Simulation summary

crystal; space group; case; theory; result
Mo5 Nb1 Ta2; C2/m; -; r²SCAN; near-Fermi-level density of states (DOS, window half-width ≈ 0.2 eV) 0.479 states/eV per atom
B2 Fe1 Mn2; Cmmm; -; vdW-DF-cx; "near-Fermi-level density of states (DOS, window half-width ≈ 0.2 eV) 0.724 states/eV per atom; spin polarization around the Fermi energy 29.25 %; maximum spin magnetic moment on a single atom 2.326 μB"
Ir1 Mo3 Pt2; P4/mmm; -; rev-vdW-DF2; near-Fermi-level density of states (DOS, window half-width ≈ 0.2 eV) 0.826 states/eV per atom
C3 Ge1 Si4; P-43m; +1% (001) biaxial strain; HSE06; near-Fermi-level density of states (DOS, window half-width ≈ 0.2 eV) 0.057 states/eV per atom
ReMoB2; Amm2; on the lattice of ReCrB2; r²SCAN; "near-Fermi-level density of states (DOS, window half-width ≈ 0.2 eV) 0.369 states/eV per atom; mean magnitude of the group velocity on the Fermi surface 7.184 10⁵ m/s"
RhIr2Mg3; P4/mmm; -; rVV10; near-Fermi-level density of states (DOS, window half-width ≈ 0.2 eV) 0.789 states/eV per atom
FeB-type TiSi; Pnma; +1% biaxial strain in (001), no Poisson relaxation; PBEsol; "near-Fermi-level density of states (DOS, window half-width ≈ 0.2 eV) 0.302 states/eV per atom; E_strain 3.316 meV/atom; average in-plane stress (tensile positive) 3.594 GPa"
C1 Ge3 Si2; Imm2; at 10 GPa; PBEsol; near-Fermi-level density of states (DOS, window half-width ≈ 0.2 eV) 0.058 states/eV per atom
La2 Ru2 Zn1; Immm; -; r2SCAN-L; near-Fermi-level density of states (DOS, window half-width ≈ 0.2 eV) 0.628 states/eV per atom
CsRbV2As4; F-43m; -; TM; near-Fermi-level density of states (DOS, window half-width ≈ 0.2 eV) 0.562 states/eV per atom
Au1 Cu1 Sr2; Amm2; -; OFR2; "near-Fermi-level density of states (DOS, window half-width ≈ 0.2 eV) 0.562 states/eV per atom; mean magnitude of the group velocity on the Fermi surface 5.000 10⁵ m/s"
Nb1 Si4 V2 W1; Pmm2; -; PBEsol; near-Fermi-level density of states (DOS, window half-width ≈ 0.2 eV) 0.557 states/eV per atom
C1 Ge2; I-4m2; lattice fixed to that of Si2C; vdW-DF-cx; near-Fermi-level density of states (DOS, window half-width ≈ 0.2 eV) 0.169 states/eV per atom
Ca4Ni; Pm-3m; -; WC; near-Fermi-level density of states (DOS, window half-width ≈ 0.2 eV) 0.701 states/eV per atom
Ge1 Ru1 Zr2; P21/m; -; AM05; near-Fermi-level density of states (DOS, window half-width ≈ 0.2 eV) 0.562 states/eV per atom
Au2 Cu1 In1 Ni1; P3m1; -; rev-vdW-DF2; near-Fermi-level density of states (DOS, window half-width ≈ 0.2 eV) 0.559 states/eV per atom